First-principles data

- CsRb(SH)(SeH) (Pm): r2SCAN+rVV10 density ρ 3.13 g cm⁻³, formation energy ΔE_cp relative to the most competing phases 41 meV per atom, cohesive energy E_c 2.88 eV per atom
- Hf2Te2W (I4/mmm, no. 139): r2SCAN+rVV10 density ρ 11.42 g cm⁻³, cohesive energy E_c 5.88 eV per atom, total density of states (TDOS) at E_F 0.453 per eV per atom
- Ba3F48HgP8 (Amm2, no. 38): r²SCAN density ρ 3.24 g cm⁻³, formation energy ΔE_cp relative to the most competing phases 13 meV per atom, cohesive energy E_c 4.24 eV per atom
- NaSbSr (P-62m, no. 189): r2SCAN+rVV10 density ρ 4.09 g cm⁻³, formation energy ΔE_cp relative to the most competing phases -79 meV per atom, cohesive energy E_c 2.99 eV per atom
- LiMg6ScGa8Al8O32 (P1): r²SCAN density ρ 4.54 g cm⁻³, cohesive energy E_c 5.67 eV per atom
- BaRh2Th (Pmmn, no. 59): r²SCAN density ρ 8.96 g cm⁻³, cohesive energy E_c 5.34 eV per atom, total density of states (TDOS) at E_F 0.427 per eV per atom
- Ba3F5I (P4/nmm, no. 129): r²SCAN density ρ 5.00 g cm⁻³, formation energy ΔE_cp relative to the most competing phases 8 meV per atom, cohesive energy E_c 5.16 eV per atom
- bixbyite In2O3 (Ia-3): r2SCAN+U density ρ 7.04 g cm⁻³ [measured: density 7.12 g/cm³ (cubic)]